Calculated properties

Crystal & Symmetry & Case & Functional & Defect formation enthalpy ΔHf [eV] \\
\hline
Mn2FeWO6 & P1 & neutral O vacancy, O-rich & r²SCAN+U & 5.15 \\